[rev-vdW-DF2] H-terminated Si(110) (apart from the reaction site), band of the bend of H bonded to Ge and Si (mixed with the bend of SiH bonded to three Si; the lower in wavenumber of 2 such; one mode per cell) at the reacting site after the step GeH3* → GeH* + H2(g) (at two bonded surface atoms (Si-GeH3 and Si-H)), cell area 1.3 nm² (remark: the product may have lower forms): harmonic normal-mode frequency = 618 cm⁻¹
[rev-vdW-DF2] α-cristobalite SiO2(101) with 4.9 single silanols per nm², band of the torsion of OH bonded to Hf (one mode per cell) at the reacting site after the step Hf-O-H* + HfCl4 → Hf-O-HfCl3* + HCl (earlier: HfCl4 binds at O-H and loses Cl as HCl, then H2O replaces the grafted group's Cl with OH, releasing HCl (three times)), 1.6 nm² cell (remark: such values missed their lab check in r2SCAN+rVV10; the product may have lower forms; less sure, as it couples to atoms that were held): harmonic normal-mode frequency = 341 cm⁻¹